Q: What does r2SCAN give for Pd2Au3Ag (C2/m) (+0.5% biaxial strain in the (001) plane)?
A: The maximum first-shell Au–neighbour separation r_max is 2.929 Å and the strain along the (001) plane normal is -0.507 %.

Q: What does SevenNet-l3i5 (machine-learned potential) give for Ti3NbO8 (P2/m) (biaxial ε_∥ = +1.5%, (100) plane)?
A: The cell volume per atom is 11.2 Å³ per atom.

Q: What does PBE give for AlSbO4 (P3121) (biaxial ε_∥ = -1.5%, (0001) plane)?
A: The strain along the (0001) plane normal is 0.590 %.

Task: estimate the HSE06 result for a free-standing 2D crystal of PbTaVS6.
Answer: ionisation energy 6.43 eV

Task: estimate the PBE result for PdNiSi4 (R-3m) (remark: without LO-TO splitting).
Answer: highest Γ-point phonon frequency 335 cm^-1

Q: What does PBE+U give for NaCoNiF6 (P42nm)?
A: The cell volume per atom is 12.2 Å³ per atom.

Q: What does PBE+rVV10L give for CdI2-type RhTe2 (biaxial ε_∥ = +1.2%, (0001) plane)?
A: The DOS within ~0.2 eV of E_F is 0.565 states/eV per atom, the Fermi-surface average of v_F is 6.155 10⁵ m/s, the E_strained − E_unstrained is 2.603 meV/atom and the mean in-plane stress (negative in compression) is 1.429 GPa.

Task: estimate the vdW-DF-cx result for B1 TiC.
Answer: DOS within ~0.2 eV of E_F 0.149 states/eV per atom